Simulation summary

At the r2SCAN+U level, MnCoBi₂O₆ (space group C2/c) shows a calculated least direct gap of 1.42 eV.